v2-sregTM gives the orthorhombic Ag2TlAsS4(001) surface in I222, orthorhombic (t_film = 12.1 Å) an ionization potential (IP) of 5.35 eV.
DFT-PBEsol predicts that the orthorhombic CsGaP(100) surface in Immm, orthorhombic (t_film = 3.8 Å) has an ionization potential (IP) of 3.54 eV.
DFT-HSE06 predicts that Zn8N4HF3 in C222 has a formation energy of -0.60 eV per atom.
DFT-r2SCAN predicts that Mg3TiCo4 in P4/mmm has a lattice parameter a of 4.175 Å, a cell length c of 5.973 Å, a calculated density of 5.686 g/cm³, a mean NN distance of 2.548 Å and a mean separation ⟨d⟩ between cobalt and its 14 closest neighbors of 2.737 Å.
DFT-r2SCAN gives the monoclinic CsI4(001) surface in P21/c, monoclinic (t_film = 20.4 Å) an ionization potential (IP) of 5.65 eV.
vdW-DF-C09 predicts that the monoclinic CoAg3Cu2(100) surface in C2/m, monoclinic (t_film = 12.3 Å) (remark: doubtful: it includes the strain energy of another functional's geometry) has a surface formation energy of 1.71 J/m².
PET-OMAD-S (machine-learned potential) predicts that monoclinic Y3PdPtCd4 in Cm, monoclinic has an incompressibility of 73 GPa.
DFT-HSE06 predicts that a (100) film of Co2PtNi3Al6 (about 12 Å thick ({102} on the underlying tetragonal axes), with Ru for the outermost Co) has a magnetization M of 0.15 μB/atom.
DFT (LDA) gives Ca4FeNi2C5 in C2/m (remark: not the ground state) a magnetization M of 0.14 μB/atom.
PET-OMat-S (machine-learned potential) gives Zn2Al2InMnS8 in C2/m a vt (polycrystal) of 3.089 km/s and a θD from the mean sound velocity of 383.2 K.
HSE12s gives a neutral nickel-on-platinum antisite defect in tetragonal W6PtNi in P4/mmm, tetragonal (32 atoms per supercell) a density of states within about 0.4 eV of the Fermi energy of 0.636 states/eV per atom.
AM05 predicts that tetragonal In8N3As5 in I-4m2, tetragonal has a density of states within about 0.4 eV of the Fermi energy of 0.217 states/eV per atom.
DFT-PBEsol predicts that monoclinic Ru2CoNiGe4 in Cm, monoclinic has a mean atomic volume of 13.9 Å^3/atom.
DFT-HSE06 gives the (001) surface of YZr2Ga in Cmcm (8.3 Å film) a calculated E_gap of 0.00 eV.
HSE12 predicts that tetragonal TaSn2 in I4/mcm, tetragonal has a density of states within about 0.4 eV of the Fermi energy of 0.427 states/eV per atom.
PET-OMAD-S (machine-learned potential) gives a neutral zinc monovacancy in rhombohedral ZnWF6 in R-3, rhombohedral (pure-element reservoirs, 32-atom supercell) an energy of formation of -1.40 eV.
GAM gives tetragonal Zr3Ni4Bi2Sb2 in I-42m, tetragonal a formation energy of -0.19 eV per atom.
DFT-r2SCAN predicts that aluminum-site cadmium in tetragonal InGa2AlP4 in I-4, tetragonal (site fraction 1/4) has a lattice parameter a of 5.584 Å, a cell length c of 11.21 Å, an average of the 4 shortest interatomic distances from the doping site of 2.525 Å and a volume change per atom of 1.240 %.
vdW-DF-C09 predicts that the rhombohedral La6IrCo(10-10) surface in R-3, rhombohedral (t_film = 7.8 Å) has an E_vac − EF of 1.75 eV.
HSE06+D3 predicts that monoclinic In4Se3S in Pm, monoclinic has a lattice parameter a of 8.818 Å, a lattice constant b of 3.989 Å, a cell length c of 13.82 Å, a calculated density of 5.153 g/cm³, a mean NN distance of 2.600 Å and a β (conventional cell) of 105.0 deg.
HISS predicts that tetragonal Pd6CuIn in P4/mmm, tetragonal (remark: doubtful: it relaxed to a cell whose proportions differ from the given one's by over 8%) has a density of states within about 0.4 eV of the Fermi energy of 0.509 states/eV per atom.
PET-OMAD-S (machine-learned potential) gives titanium-site scandium in rhombohedral TiCu2Al4 in R3m, rhombohedral (site fraction 1/4) a substitution energy E_sub of 0.48 eV.
DFT-r2SCAN predicts that a neutral Si vacancy (site 1 of 2) in Ge3Si2 in I-4m2 (30-atom cell, Ge-rich) has an energy of formation of 3.11 eV.
DFT-HSE06 predicts that a neutral antimony-on-arsenic antisite defect in monoclinic In7As2Sb5 in C2/m, monoclinic (42 atoms per supercell) has a density of states within about 0.4 eV of the Fermi energy of 0.476 states/eV per atom.
DFT (LDA) predicts that titanium-site indium in trigonal Hf2TiSiC4 in P3m1, trigonal (site fraction 1/4) (remark: doubtful: the moment doesn't fit the electron count, so bands are partly filled on this k-mesh) has a total magnetic moment per cell of 0.781 Bohr magnetons and a highest spin moment of any atom of 0.061 Bohr magnetons.
CHGNet 0.3.0 (machine-learned potential) gives the orthorhombic Bi2Se2Te(100) surface in Immm, orthorhombic (t_film = 12.7 Å) a surface formation energy of 0.18 J/m².
DFT-HSE06 gives orthorhombic GeSiCSn in Pmm2, orthorhombic a density of states within about 0.2 eV of the Fermi energy of 0.099 states/eV per atom.
DFT-PBEsol predicts that iron-site manganese in tetragonal FeIr7 in I4/mmm, tetragonal (site fraction 1/4) (remark: doubtful) has a total magnetic moment per cell of 0.308 Bohr magnetons.
DFT (LDA) predicts that the tetragonal CaCu2Al2(100) surface in I4/mmm, tetragonal (t_film = 6.2 Å) has an E_vac − EF of 3.48 eV.
DFT-HSE06 gives orthorhombic Ta4Mo3Ir in Pmmm, orthorhombic a density of states within about 0.4 eV of the Fermi energy of 0.421 states/eV per atom, a modulus of rigidity (Hill average) of 107.1 GPa, a modulus of elasticity (Hill average) of 282.7 GPa, an isotropic Poisson ratio (VRH) of 0.320, a polycrystalline longitudinal sound velocity of 5.147 km/s and a vt (polycrystal) of 2.649 km/s.
DFT-HSE06 predicts that oxygen-site fluorine (4-fold site) in monoclinic yttrium zirconate in C2/m, monoclinic (site fraction 1/21) has a substitution energy E_sub of 1.81 eV.
DFT-r2SCAN gives rhombohedral Zr8Ga4B3C in R-3m, rhombohedral a formation energy of -0.62 eV per atom.